According to rSCAN, cubic Cu3W [Fm-3m, #225] (under biaxial strain of -3.6% in the (001) plane) has a Fermi-surface average of v_F of 3.586 10⁵ m/s.
According to MS-B86bl, CuInSb [I4mm] (remark: doubtful) has a Fermi-surface average of v_F of 9.229 10⁵ m/s.
At the PBEsol level, CsCl-type YSb [Pm-3m, #221] (remark: doubtful) shows a Fermi-surface average of v_F of 3.310 10⁵ m/s.
At the PBEsol level, Ta2FeCu [P4/mmm] (on the lattice of Hf2FeCu) (remark: doubtful) shows a Fermi-surface average of v_F of 2.584 10⁵ m/s.
According to WC, cubic InCuAuZr [F-43m, #216] (remark: doubtful) has a Fermi-surface average of v_F of 6.250 10⁵ m/s.
According to rVV10, tetragonal HfTe [P4/nmm, #129] ((001) in-plane biaxial strain of +3.6%, no out-of-plane cell relaxation) (remark: doubtful) has a Fermi-surface average of v_F of 2.676 10⁵ m/s.
According to r2SCAN, monoclinic Si2BGe [C2/m, #12] (fixed Si2CGe cell) has a Fermi-surface average of v_F of 8.562 10⁵ m/s.
At the r2SCAN level, alpha-Ta2C [P-3m1] (remark: doubtful) shows a Fermi-surface average of v_F of 4.567 10⁵ m/s.